HfCl<sub>4</sub> adsorbed on F-terminated Si(100)-(2×1) with one F per dimer atom, undissociated, 0.85 molecules/nm²
functional: r²SCAN+rVV10
remark: not checked against measurements; at best metastable, as a reacted form is lower in r2SCAN+rVV10
E<sub>ads</sub> (negative for stable adsorption): -0.64 eV

amorphous In-Ga-Zn oxide (In:Ga:Zn = 1:3:2), Zn atom (bonded to 3 O; 3.74 Å from the defect) at interstitial H (charge +1; as a hydroxyl; nearest metals Ga at 2.4 Å, Zn at 2.6 Å, In at 2.6 Å, Ga at 2.7 Å and Zn at 2.9 Å)
functional: HSE06 on r²SCAN geometries
remark: such values missed their lab check; a learned potential made the glass
⁶⁷Zn NMR quadrupolar coupling parameter C_Q: 52.4 MHz

beta-Si<sub>3</sub>N<sub>4</sub>, H interstitial defect, q = +1, n<sub>def</sub> = 1 × 10²⁰ cm⁻³, no scattering by free carriers
functional: r²SCAN + T-matrix and Boltzmann transport
remark: this method missed its lab check on dopants that give free carriers; the defect's scattering is probably a little low; this method makes the pure crystal's conductivity far too high
κ<sub>lat</sub> perpendicular to c at 300 K: 127 W/(m·K)
c-axis lattice thermal conductivity κ<sub>L</sub> at 300 K: 278 W/(m·K)

amorphous In-Ga-Zn-O (In:Ga:Zn = 2:2:1), O atom (bonded to 1 In, 1 Ga and 1 Zn at 1.80 to 2.15 Å), defect-free, melt-quenched sample 7
functional: HSE06 on r²SCAN geometries
remark: such values missed their lab check; a learned potential made the glass; the sign means little, as η is near 1
C_Q (e²qQ/h) of ¹⁷O: 4.97 MHz

bare W(110), MoCl5 adsorbed on a full inhibitor layer of (dimethylamino)trimethylsilane (bound by SiMe3(NMe2) → SiC5H14N* + ½ H2; 2.0 per nm²), less one molecule per cell,, 1.48 nm² cell, gas at 10 Pa
functional: transition-state theory on optB88-vdW//r²SCAN+rVV10
remark: not checked against measurements; with estimated vibrations
lg θ<sub>eq</sub> for molecular adsorption at 400 °C, with no reactions considered: 0.0

InGaZnO<sub>4</sub> with an amorphous structure, O atom (bonded to 3 In and 1 Zn; 3.91 Å from the defect) at interstitial H (charge -1; as H on metal; nearest metals Ga at 1.6 Å, Zn at 1.8 Å, Zn at 2.9 Å, Zn at 3.2 Å and Zn at 3.3 Å)
functional: r²SCAN
remark: not checked against measurements; a learned potential made the glass; the structure isn't a minimum in HSE06; usually not the lowest form at this charge; without the cell's charged background, about 0.2 eV higher per unit of positive charge; with the core hole its sign may differ
initial-state ΔBE(O 1s) vs. the O mean in the defect-free film: -0.38 eV
O 1s binding energy shift in the initial-state approximation, relative to the same atom without the defect: -0.57 eV

the reaction CH3CH2C* → CH3CHC* + H* on Si-terminated IrSi(011) (axes b < a < c)
functional: r²SCAN+rVV10//rev-vdW-DF2
remark: the same calculation in rev-vdW-DF2 missed its lab check
barrier height from the adsorbed reactant to the transition state: 0.89 eV

lone scandium atom on a free-standing one-layer 1H-WS<sub>2</sub> membrane with one vacant S column (two S atoms missing)
functional: RPBE on r²SCAN+rVV10 geometries
remark: not checked against measurements
E<sub>b</sub> for penetration through the sheet, from the landing site: 5.43 eV